{"formula": "gaseous Cu(MeCp)2⁺", "case": "triplet, cation of: bis(methylcyclopentadienyl)copper", "xc": "r2SCAN-D4//ωB97X-D3(BJ)", "remark": "a ground state's spin is unsure", "electronic energy of the singlet relative to the triplet [eV]": 0.13}
{"formula": "gaseous MnCp(C2Me2)(CO)", "case": "name: (2-butyne)(carbonyl)(cyclopentadienyl)manganese", "xc": "PBE0-D3(BJ)//ωB97X-D3(BJ)", "remark": "the singlet is spin-contaminated, so the true gap may differ much; a ground state's spin is unsure", "electronic energy of the singlet relative to the triplet [eV]": 0.18}